A neutral sulfur interstitial (S(i)) in hexagonal Sc2O2S (P63/mmc) (30-atom supercell, elemental reference states) was studied in MACE-MPA-0 (machine-learned potential), where its defect formation energy equals 3.16 eV.
Within PBEsol, the cubic MoAl12(001) surface (Im-3) (t_film = 7.5 Å) is found to have an electronic DOS in a window of about ±0.2 eV centered on the Fermi energy of 0.392 states/eV per atom.
A neutral interstitial hydrogen atom (H(i)) in rhombohedral TiWMoC2 (R3m) (35-atom supercell, elemental reference states) was studied in rev-vdW-DF2 (remark: doubtful: it includes the strain energy of another functional's geometry), where its defect formation energy equals -0.40 eV.
the orthorhombic LaVN2F2(110) surface (Imma) (t_film = 5.3 Å) was studied in PW91, where its conduction band minimum below the vacuum level equals 3.60 eV.
Within PBEsol, the rhombohedral TiNbC2(10-10) surface (R-3m) (t_film = 3.6 Å) is found to have a work function of 3.57 eV.
Within r2SCAN, Mn substituting for Ru in TaRuSb (F-43m) (1 in 8) is found to have a length of lattice vector a of 6.138 Å, an average distance from the dopant site to its 8 nearest neighbors of 2.613 Å and a relative variation of the volume per atom of -0.779 %.
La3LuO4Cl4 (I4mm) was studied in PBE, where its highest Γ-point phonon frequency of the simulation cell equals 540.2 cm^-1.
Within HSE06, monoclinic Al2AsP (P21/m) is found to have a computed band-gap energy of 0.96 eV.
rhombohedral NaBiTi2O6 (R3) was studied in PBEsol, where its me* equals 1.55 m_e.
Within PBE, the (001) surface of Ag2Al3 (C2/m) (15.0 Å film) is found to have a surface energy of 0.92 J/m².
A bismuth-on-selenium substitution (Bi(Se)) in tetragonal MgCdSe2 (I-42d) (1 in every 16 substituted) was studied in PBEsol (remark: doubtful), where its net spin magnetic moment per cell equals 1.002 μ_B and its maximum spin magnetic moment on a single atom equals 0.307 μ_B.
Within LDA, hexagonal NbSiC2 (P63mc) is found to have a lowest zone-center optical phonon frequency (negative if imaginary) of 83.36 cm^-1.